Within r2SCAN+rVV10, CsScSe2 in #194 is found to have a calculated electronic band gap of 1.67 eV. Li4SnO4 in #215 was studied in r2SCANh, where its calculated electronic band gap equals 4.39 eV. BaCuAl4Ge2 in P4/mmm was studied in r²SCAN, where its calculated electronic band gap equals 0.00 eV. Cs2K2Au2O in I4/mmm was studied in HSE06, where its calculated electronic band gap equals 1.78 eV. Ba2SbCl3 in #62 was studied in HSEsol, where its calculated electronic band gap equals 1.47 eV. Within r2SCAN+rVV10, tetragonal tungsten(VI) oxide in #130 is found to have a calculated electronic band gap of 1.56 eV. Measurements on WO3 (phase not stated) find a band gap of 2.8 eV (indirect, approximate). Cs3AlS3 in #12 was studied in r²SCAN, where its calculated electronic band gap equals 3.29 eV. TlCu3S2 in #164 was studied in DD-r2SCANH with spin-orbit coupling, where its calculated electronic band gap equals 1.96 eV. Within r2SCAN+rVV10, Rb2PdI2Br4 in #139 is found to have a calculated electronic band gap of 0.05 eV. rubidium metaphosphate in #9 was studied in HSE06, where its calculated electronic band gap equals 6.75 eV. Os6GaB3 in #187 was studied in r²SCAN, where its calculated electronic band gap equals 0.00 eV. Within r2SCAN+U, TiV2O7 in #11 is found to have a calculated electronic band gap of 1.69 eV.